Calculated properties

| formula | system | functional | remark | BE(Hf 4f7/2) relative to E_vac of the surface prior to adsorption (single-line experimental calibration) [eV] |
|---|---|---|---|---|
| bare monoclinic HfO2(001) | surface Hf atom (bonded to 6 O, and to F of the adsorbate; 1.1 Å below the adsorbate-free surface's top heavy atom) beside reacted WF6 (split into F5OW (with O from the slab, on Hf) and F (on Hf)), coverage 0.95 per nm² | PBEsol ΔSCF on r²SCAN+rVV10 geometries | its lab check passed, but had no case like this; the surface is metastable, as it has a lower form; its calibration, in a metal, may not carry over; other products may be lower; less sure for a transition metal in a compound | 21.63 |